compound	system	functional	remark	result
amorphous In-Ga-Zn oxide (In:Ga:Zn = 1:1:2)	O atom (bonded to 2 Ga and 1 Zn at 1.85 to 2.08 Å), defect-free, quenched sample 6	LAK on r2SCAN geometries	such values missed their lab check; a learned potential made the glass	C_Q(¹⁷O) -3.79 MHz
amorphous InGaZnO4 quenched at 3 K/ps	O atom (bonded to 2 In and 1 Ga; to 2 In, 1 Ga and 1 Zn without the defect; 2.71 Å from the defect) at an O vacancy (charge 0; the missing O was bonded to 3 In and 1 Zn; nearest metals In at 1.4 Å, In at 2.0 Å, In at 2.7 Å, Zn at 2.7 Å and Ga at 3.1 Å)	DFT (r2SCAN)	such values missed their lab check; a learned potential made the glass; it may ionize in a larger cell	C_Q(¹⁷O) 3.07 MHz; quadrupolar asymmetry parameter η_Q 0.29
amorphous In-Zn oxide (In:Zn = 1:1)	O atom (bonded to 1 In and 2 Zn; 2.82 Å from the defect) at an O vacancy holding two H (charge 0; as two H on metals; the missing O was bonded to 2 In and 1 Zn; nearest metals Zn at 1.9 Å, In at 2.0 Å, In at 2.1 Å, In at 3.1 Å and In at 3.4 Å)	DFT (r2SCAN)	such values missed their lab check; a learned potential made the glass; includes a lasting rearrangement of the glass	C_Q(¹⁷O) 3.85 MHz; quadrupolar asymmetry parameter η_Q 0.06
non-crystalline In–Ga–Zn oxide with [In]:[Ga]:[Zn] = 2:1:1	O atom (bonded to 1 In, 1 Ga and 1 Zn at 1.84 to 2.05 Å), pristine, quenched model 3	HSE06 on r2SCAN geometries	such values missed their lab check; a learned potential made the glass	C_Q(¹⁷O) 4.63 MHz